Computed values

GGA-PBEsol run on Ca2LaFeO6 (Fm-3m) (remark: not the ground state) finished: largest on-site spin moment = 2.337 μB
BEEF-vdW run on SrRuTeO6 (P312), uniaxial strain ε = -2.4% along [0001] finished: largest on-site spin moment = 1.473 μB, strain energy = 2.613 meV per atom, uniaxial tensile stress (negative in compression) = -2.083 GPa